With a learned potential, we obtain for non-crystalline AsTe (atomic ratio As:Te = 54:46) a mass per unit volume of 5.284 g/cm^3, a total atom concentration of 32.090 atoms/nm³ and a mean coordination number ⟨r⟩ of 2.663.